[HSE12s+SOC] tetragonal NbMoO4(100) [#119], 4.0 Å film: calculated band-gap energy = 0.00 eV
[GGA-PBEsol] monoclinic VPt4Pd2 [#12]: ΔE_f = -0.27 eV per atom
[HISS] HfZrTi2S8 [C2/m]: calculated band-gap energy = 1.52 eV
[SOGGA] tetragonal Sc2TiZn3(101) [#123], 12.3 Å film (remark: doubtful: it includes the strain energy of another functional's geometry): surface energy γ = 1.93 J m⁻²
[r²SCAN] trigonal PdFeTe2(11-20) [#164], 8.0 Å film: E_vac − E_F = 4.86 eV
[LDA] TiSn3S8 [P3m1], neutral S-on-Sn antisite (site 3 of 3), 48-atom cell, from the pure elements (remark: doubtful: it includes the strain energy of another functional's geometry): formation energy E_f = 2.47 eV
[LDA (VWN)] hexagonal PrCd2(10-10) [#191], 8.8 Å film: electronic density of states near the Fermi level (within about 0.2 eV) = 3.936 states/eV per atom, electron spin polarization in an energy window around E_F = 74.52 %, maximum site-projected spin moment = 2.433 μ_B
[BLYP] trigonal Ta2VMoC2 [#156], vanadium-site Mn (Mn_V), 1 in 4 (remark: doubtful: it includes the strain energy of another functional's geometry): substitutional energy = 1.03 eV
[GGA-PBEsol] monoclinic LaAuO3(100) [#11], 3.8 Å film: electron affinity = 2.46 eV
[GGA-PBEsol] cubic elpasolite HoNaRb₂F₆, K incorporated on the Rb sublattice, 1 out of 6 (remark: doubtful: the run may have ended in a false, metastable or unconverged electronic or spin state): calculated largest gap near E_F = 0.440 eV, calculated E_LUMO − E_HOMO = 0.440 eV
[r2SCAN+rVV10] Fe4Co3 [R-3m], (0001) surface, 11.3 Å film (remark: doubtful: it includes the strain energy of another functional's geometry): surface energy γ = 2.95 J m⁻²
[r2SCAN+D3(BJ)-ATM] rhombohedral Mg3Zn4S2Se5 [#160], neutral S self-interstitial (S_i), 42-atom cell: calculated largest gap near E_F = 2.179 eV, calculated E_LUMO − E_HOMO = 2.179 eV
[HSE] orthorhombic Eu3GaO6 [#36], neutral O vacancy (VO) (site 4 of 4), 40-atom cell: calculated largest gap near E_F = 2.747 eV, calculated E_LUMO − E_HOMO = 0.050 eV, M_tot per cell = 74 μ_B, maximum site-projected spin moment = 6.276 μ_B
[HSE] tetragonal Hf2NbGa(110) [#123], 7.3 Å film: electronic density of states near the Fermi level (within about 0.2 eV) = 0.801 states/eV per atom
[rev-vdW-DF2] trigonal ScPd2AgGa2 [#164], neutral Pd-on-Ag antisite (PdAg), 36-atom cell: electronic density of states near the Fermi level (within about 0.4 eV) = 0.457 states/eV per atom
[r²SCAN] hexagonal Y3NiZn2Al3(10-10) [#189], 18.0 Å film: surface energy γ = 1.38 J m⁻²
[r²SCAN] tetragonal magnesium scandium selenide [#111]: ΔE_f = -1.59 eV per atom
[GGA-PBEsol] monoclinic RbHgF2Br(010) [#11], 4.8 Å film: ionisation energy = 6.10 eV
[GGA-PBEsol] PdSnS [Pca21], (010) surface, 18.3 Å film: E_vac − E_F = 4.14 eV
[GGA-PBEsol] tetragonal VCo4Al5(101) [#123], 8.3 Å film: net spin moment = 0.23 Bohr magnetons per atom
[SCAN+rVV10] monoclinic Cu2ZnSiO4(010) [#12], 7.0 Å film: ionisation energy = 4.99 eV
[GGA-PBEsol] tetragonal CuAl3P2Se2 [#115]: calculated largest gap near E_F = 0.867 eV, calculated E_LUMO − E_HOMO = 0.867 eV
[r2SCAN+SOC] rhombohedral K4BeAs2 [#166], As-site Te (TeAs), 1 in 8 (remark: doubtful: it includes the strain energy of another functional's geometry): substitutional energy = 0.17 eV
[TPSSh] rhombohedral Sb4SiSe7S [#160] (remark: doubtful: it includes the strain energy of another functional's geometry): excess enthalpy over a mechanical mixture of F-43m Sb4SiSe8 and F-43m Sb4SiS8 = -3.154 meV/atom
[MACE-MPA-0 (machine-learned potential)] trigonal Mg2Zn4SeTe5 [#156], neutral Te vacancy (VTe) (site 4 of 5), 36-atom cell, from the pure elements: formation energy E_f = 3.16 eV
[BLYP] Ta2CoIrGe2 [Pmc21]: electronic density of states near the Fermi level (within about 0.4 eV) = 0.462 states/eV per atom
[WC] Bi2OS2, sheet: electron affinity = 3.23 eV
[MS0] Fe, (0001) film, about 8 Å thick, with Ag for the outermost Fe: electronic density of states near the Fermi level (within about 0.2 eV) = 0.677 states/eV per atom, electron spin polarization in an energy window around E_F = -46.37 %, maximum site-projected spin moment = 2.494 μ_B
[r²SCAN] ScFe2Al4 [I4/mmm], neutral Sc vacancy, 28-atom cell: electronic density of states near the Fermi level (within about 0.4 eV) = 0.494 states/eV per atom, electron spin polarization in an energy window around E_F = -21.49 %, M_tot per cell = 15.18 μ_B, maximum site-projected spin moment = 2.269 μ_B
[HSE03] Rb2PdI6 [I4/m], neutral I-on-Pd antisite, 36-atom cell: maximum site-projected spin moment = 0.209 μ_B
[GGA-PBEsol] CuPS [Pnma], neutral S interstitial, 24-atom cell, from the pure elements: formation energy E_f = 1.46 eV
[BEEF-vdW] Ag5Cu4 [C2/m], Mg substituting for Ag (site 2 of 3), 1 in 20: electronic density of states near the Fermi level (within about 0.4 eV) = 0.290 states/eV per atom